Simulation summary

When LaLuO3 (lanthanum lutetium oxide) (R-3c) is calculated with MACE-MPA-0 (machine-learned potential), the E_form is -3.69 eV/atom.
When Fe5Ni6Ga (C2/m) is calculated with r2SCAN+rVV10, the magnetization M is 1.52 Bohr magnetons per atom.
We ran r²SCAN on SnMg2F6 (P-62m) and found that its average electron effective mass is 0.61 mₑ.
When YVIr2Sb2 (Pmn2_1) is calculated with PET-MAD-S 1.6 (machine-learned potential) (remark: without LO-TO splitting), the maximum zone-center phonon frequency (no LO-TO splitting) is 283 cm⁻¹.